We ran r2SCAN meta-GGA on dilute strontium at the molybdenum position (Sr$_{\mathrm{Mo}}$) in delta1-molybdenum mononitride (remark: with a chemical potential of 0.0 eV for the replaced atom) and found that its solution enthalpy referenced to the pure solute element is 0.94 eV.
When a dilute Nb solute in Hf3Cu4Si2 (space group P-62m) is calculated with r2SCAN meta-GGA (remark: it replaces Hf; with a chemical potential of -0.9 eV for the replaced atom), the solution enthalpy referenced to the pure solute element is -0.14 eV.
When a dilute Al solute in D019 Co3Pt (space group P63/mmc) is calculated with r2SCAN meta-GGA (remark: it replaces Co; with a chemical potential of -0.1 eV for the replaced atom), the solution enthalpy referenced to the pure solute element is -1.10 eV.
When a dilute Si solute in MoRu3 (space group P-6m2) is calculated with r2SCAN meta-GGA (remark: it replaces Mo; with a chemical potential of 0.0 eV for the replaced atom), the solution enthalpy referenced to the pure solute element is -1.12 eV.
When a dilute Si impurity in D03 FeCo$_3$ is calculated with r2SCAN meta-GGA (remark: it replaces Co; with a chemical potential of 0.0 eV for the replaced atom), the solution enthalpy referenced to the pure solute element is -1.12 eV.
We ran r2SCAN meta-GGA on a dilute P solute in SrAu2Si2 (space group I4/mmm) (remark: it replaces Si; with a chemical potential of 0.0 eV for the replaced atom) and found that its solution enthalpy referenced to the pure solute element is -0.34 eV.
We ran r2SCAN meta-GGA on a dilute Cu impurity in Y$_3$NiIr$_2$In$_3$ (space group P-62m) (remark: it replaces Ir; with a chemical potential of -1.14 eV for the replaced atom) and found that its solution enthalpy referenced to the pure solute element is -0.28 eV.
When a dilute Te impurity in Pd (palladium) is calculated with r2SCAN meta-GGA (remark: it replaces Pd), the solution enthalpy referenced to the pure solute element is -1.05 eV, the solution enthalpy at the solid solubility limit is 0.20 eV and the volume change is 4.9 Å³ per solute atom.
We ran r2SCAN meta-GGA on a dilute Si impurity in L12 Cu$_3$Al (space group Pm-3m) (remark: it replaces Al; with a chemical potential of -0.61 eV for the replaced atom) and found that its solution enthalpy referenced to the pure solute element is -0.01 eV.
We ran r²SCAN+rVV10 on a dilute Ca impurity in Bi$_8$Se$_9$ (space group R-3m) (remark: it replaces Bi; with a chemical potential of 0.0 eV for the replaced atom) and found that its solution enthalpy referenced to the pure solute element is -3.79 eV.
When dilute carbon at the silicon position (C$_{\mathrm{Si}}$) in BaNi$_2$Si (space group Pmmn) is calculated with r2SCAN meta-GGA (remark: with a chemical potential of -1.82 eV for the replaced atom), the solution enthalpy referenced to the pure solute element is 1.70 eV.
We ran r2SCAN meta-GGA on a dilute Al impurity in cementite-type Cr$_3$C (remark: it replaces Cr; with a chemical potential of 0.0 eV for the replaced atom) and found that its solution enthalpy referenced to the pure solute element is -0.05 eV.
When a dilute Sn impurity in B31 nickel monosilicide is calculated with r2SCAN meta-GGA (remark: it replaces Si; with a chemical potential of -0.31 eV for the replaced atom), the solution enthalpy referenced to the pure solute element is 1.08 eV.
We ran r2SCAN meta-GGA on a dilute Si impurity in WCo$_3$ (space group P-6m2) (remark: it replaces W; Another defect let the crystal relax to a form that is 4 meV per atom lower, so the crystal may be unstable, though in a metal so small a gain may come from the sampling of k-points; with a chemical potential of 0.0 eV for the replaced atom) and found that its solution enthalpy referenced to the pure solute element is -2.62 eV.
When a dilute Sc solute in FeB-type TiSi (space group Pnma) is calculated with r2SCAN meta-GGA (remark: it replaces Ti; with a chemical potential of -1.54 eV for the replaced atom), the solution enthalpy referenced to the pure solute element is -1.30 eV.
We ran r2SCAN meta-GGA on a dilute Fe impurity in CaPd$_2$P$_2$ (space group I4/mmm) (remark: it replaces Pd; with a chemical potential of -0.71 eV for the replaced atom) and found that its solution enthalpy referenced to the pure solute element is -0.10 eV.
We ran r2SCAN meta-GGA on a dilute Al impurity in orthorhombic dicobalt silicide (remark: it replaces Si; with a chemical potential of -0.96 eV for the replaced atom) and found that its solution enthalpy referenced to the pure solute element is -0.39 eV.
When a dilute Te impurity in L12 trinickel silicide is calculated with r2SCAN meta-GGA (remark: it replaces Si; with a chemical potential of -1.75 eV for the replaced atom), the solution enthalpy referenced to the pure solute element is 0.79 eV.
We ran r2SCAN meta-GGA on dilute carbon at the boron position (C$_{\mathrm{B}}$) in Nb$_2$B$_3$ (space group Cmcm) (remark: with a chemical potential of -0.56 eV for the replaced atom) and found that its solution enthalpy referenced to the pure solute element is 1.54 eV.
We ran r²SCAN+rVV10 on a dilute Cu solute in In8SbAs7 (space group F-43m) (remark: it replaces In; with a chemical potential of -0.4 eV for the replaced atom) and found that its solution enthalpy referenced to the pure solute element is 1.29 eV.
We ran r2SCAN meta-GGA on a dilute Cr impurity in Mo$_5$Ge$_3$ (space group I4/mcm) (remark: it replaces Mo; with a chemical potential of -0.16 eV for the replaced atom) and found that its solution enthalpy referenced to the pure solute element is 0.00 eV.
We ran r2SCAN meta-GGA on a dilute S impurity in Ir$_3$Ge$_7$ (space group Im-3m) (remark: it replaces Ge; with a chemical potential of 0.0 eV for the replaced atom) and found that its solution enthalpy referenced to the pure solute element is 0.80 eV.
When dilute fluorine at the nitrogen position (F$_{\mathrm{N}}$) in NbN (niobium mononitride) (space group Fm-3m) is calculated with r2SCAN meta-GGA (remark: with a chemical potential of -1.78 eV for the replaced atom), the solution enthalpy referenced to the pure solute element is -2.55 eV.
When a dilute Al solute in Ta (space group Im-3m) is calculated with r2SCAN meta-GGA (remark: it replaces Ta), the solution enthalpy referenced to the pure solute element is -0.42 eV, the solution enthalpy at the solid solubility limit is 0.56 eV, the volume change is -2.3 Å³ per solute atom and the maximum binding energy between the solute and a neighbouring vacancy is 0.45 eV.
When dilute oxygen at the boron position (O$_{\mathrm{B}}$) in AlB2-type yttrium diboride is calculated with r2SCAN meta-GGA (remark: with a chemical potential of -0.94 eV for the replaced atom), the solution enthalpy referenced to the pure solute element is -2.90 eV.
We ran r2SCAN meta-GGA on a dilute As impurity in ScPdGe (space group P-62m) (remark: it replaces Ge; with a chemical potential of -1.11 eV for the replaced atom) and found that its solution enthalpy referenced to the pure solute element is -1.87 eV.
We ran r2SCAN meta-GGA on dilute tantalum at the hafnium position (Ta$_{\mathrm{Hf}}$) in hexagonal hafnium diboride (remark: with a chemical potential of -3.21 eV for the replaced atom) and found that its solution enthalpy referenced to the pure solute element is -2.19 eV.
We ran r²SCAN+rVV10 on a dilute Cu solute in Co2TaTe2 (space group Pnma) (remark: it replaces Co; with a chemical potential of 0.0 eV for the replaced atom) and found that its solution enthalpy referenced to the pure solute element is 0.39 eV.
When a dilute Si impurity in Cu$_3$Ag (space group P4/mmm) is calculated with r2SCAN meta-GGA (remark: it replaces Cu; with a chemical potential of 0.0 eV for the replaced atom), the solution enthalpy referenced to the pure solute element is -0.36 eV.
We ran r2SCAN meta-GGA on a dilute B solute on Ge's site in A15 V3Ge (space group Pm-3n) (remark: with a chemical potential of -1.46 eV for the replaced atom) and found that its solution enthalpy referenced to the pure solute element is -0.17 eV.
We ran r2SCAN meta-GGA on a dilute Si impurity in Sc$_3$Mg$_2$In (space group P-3m1) (remark: it replaces Mg; with a chemical potential of -0.01 eV for the replaced atom) and found that its solution enthalpy referenced to the pure solute element is -1.26 eV.
We ran r2SCAN meta-GGA on a dilute Si solute in hP12-WB2 (space group P63/mmc) (remark: it replaces B; with a chemical potential of -0.25 eV for the replaced atom) and found that its solution enthalpy referenced to the pure solute element is 1.51 eV.